rVV10 gives a sheet of ReZrSe<sub>4</sub> (No. 12) (2-layer-thick film) a calculated electronic band gap of 0.00 eV. MACE-MPA-0 (machine-learned potential) predicts that LuCa<sub>2</sub>SbO<sub>6</sub> (No. 148) has a Voigt–Reuss–Hill shear modulus of 75.50 GPa, a Young's modulus (Voigt–Reuss–Hill average) of 190.2 GPa, a second-order elastic constant C<sub>11</sub> of 257.6 GPa, a second-order elastic constant C<sub>12</sub> of 99.47 GPa, a second-order elastic constant C<sub>13</sub> of 71.90 GPa and a second-order elastic constant C<sub>33</sub> of 200.6 GPa. r²SCAN+rVV10 predicts that Pt at the Al position (6-fold site) in sillimanite (Al<sub>2</sub>SiO<sub>5</sub>) (1 of 8 replaced) has a total magnetization of the cell of 1 Bohr magnetons and a largest local spin magnetic moment μ<sub>spin</sub> of 0.602 Bohr magnetons. GAM predicts that ordered Ba<sub>0.75</sub>Ca<sub>0.25</sub>S (No. 65) has a volume per atom of 31.5 Å^3/atom. DFT-PBEsol predicts that RhIr<sub>2</sub>Cr (No. 40) has a magnetization M of 0.10 μB/atom. TASK predicts that neutral Ar at an interstitial site in VNbI<sub>6</sub> (No. 162) (supercell of 24 atoms) has a total magnetization of the cell of 6 Bohr magnetons and a largest local spin magnetic moment μ<sub>spin</sub> of 2.663 Bohr magnetons. DFT-PBEsol gives a (001) slab of Ni<sub>4</sub>PdS<sub>8</sub> (No. 216) (4.7-Å-thick slab) an IP of 5.39 eV. DFT-r2SCAN gives Zn<sub>3</sub>Ag<sub>4</sub>Zr<sub>2</sub> (No. 69) a formation energy per atom of -0.20 eV/atom. DFT-r2SCAN gives Zr at the Pd position in CsCl-type CuPd (1 of 16 replaced) a substitution energy E<sub>sub</sub> of -1.55 eV. EV93 predicts that PtZrSe<sub>4</sub> (No. 12) (remark: doubtful) has an electron band mass of 0.57 m_0. EAM (force field) predicts that Pt<sub>7</sub>NiZr (No. 42) has a Voigt–Reuss–Hill shear modulus of 46.89 GPa, a Young's modulus (Voigt–Reuss–Hill average) of 131.4 GPa, a maximum zone-centre vibrational frequency of the computational cell of 212.6 cm⁻¹, an enthalpy of mixing ΔH<sub>mix</sub> from the I4/mmm end members ZrPt<sub>8</sub> and ZrNi<sub>8</sub> of -57.79 meV atom⁻¹, a polycrystalline Poisson's ratio ν (Hill average) of 0.401 and a longitudinal sound speed in the polycrystalline material of 3.952 km s⁻¹. DFT-PBEsol predicts that MgAgAs-type SnAuEr has a density of states N(E) averaged over approximately E<sub>F</sub> ± 0.2 eV of 2.791 states/eV per atom, an average Fermi velocity of 0.705 10⁵ m/s, a spin polarization P close to the Fermi level of -90.06 % and a largest local spin magnetic moment μ<sub>spin</sub> of 2.588 Bohr magnetons. DFT (LDA) gives a (110) slab of SnCo<sub>2</sub>Zr<sub>2</sub> (No. 65) (14.9-Å-thick slab) a work function φ of 3.76 eV. SevenNet-l3i5 (machine-learned potential) gives a neutral missing Sr atom (next to 6 Cu, 1 Ga and 6 Sr) in GaCu<sub>3</sub>Sr<sub>4</sub> (No. 25) (32-atom simulation cell, with respect to the elemental phases) a formation energy of 1.34 eV. WC gives In at the Mg position in BiMg<sub>2</sub>Li<sub>2</sub>As (No. 115) (1 of 8 replaced) a calculated HOMO-LUMO energy gap ΔE<sub>HL</sub> of 0.000 eV. DFT-r2SCAN predicts that GaHf<sub>4</sub>Si (No. 97) has a second-order elastic constant C<sub>33</sub> of 249.8 GPa, a second-order elastic constant C<sub>44</sub> of 110.8 GPa, a polycrystalline Poisson's ratio ν (Hill average) of 0.229, a longitudinal sound speed in the polycrystalline material of 4.660 km s⁻¹, an isotropic aggregate V<sub>S</sub> of 2.763 km s⁻¹ and a θ<sub>D</sub>^el of 341.0 K.